Computed values

crystal	space group	case	theory	result
baddeleyite-type hafnium oxide	-	H–W defect pair (H(i)–W(Hf)), charge 0, spin 1/2, about C1 symmetry, nucleus: O with 2 Hf at 2.04 to 2.14 Å, 1 W at 2.06 Å and 1 H at 2.07 Å, 2.06 Å from the atom with the most spin	HSE06	isotropic ¹⁷O HFCC 2.51 MHz; axial component of the ¹⁷O hyperfine tensor, (A∥ − A_iso)/2 -5.60 MHz; eQV_zz/h at the ¹⁷O nucleus -3.63 MHz; EFG asymmetry (Vxx − Vyy)/Vzz 0.48; net unpaired spin inside the atomic Voronoi polyhedron 0.037 electrons; p contribution to the site's PAW-sphere spin magnetisation 0.012 electrons
alpha-alumina	-	Tc-on-Al substitution, charge +1, spin 3/2, about C3 symmetry, nucleus: O with 3 Al at 1.88 to 2.05 Å and 1 Tc at 2.00 Å, 2.0 Å from the atom with the most spin, mean of 3 alike	PBEsol on HSE06 geometries	isotropic ¹⁷O HFCC -0.66 MHz; axial component of the ¹⁷O hyperfine tensor, (A∥ − A_iso)/2 2.08 MHz; eQV_zz/h at the ¹⁷O nucleus 2.55 MHz; net unpaired spin inside the atomic Voronoi polyhedron 0.078 electrons
monoclinic zirconia	P21/c	vacancy–Sr defect pair (Va(O)–Sr(Zr)), charge -1, spin 1/2, on the O site with 3 Zr at a mean 2.09 Å, about C1 symmetry, nucleus: O with 3 Zr at 2.07 to 2.15 Å, 2.15 Å from the atom with the most spin	PBEsol on HSE06 geometries	isotropic ¹⁷O HFCC -5.12 MHz; axial component of the ¹⁷O hyperfine tensor, (A∥ − A_iso)/2 -1.97 MHz; net unpaired spin inside the atomic Voronoi polyhedron 0.035 electrons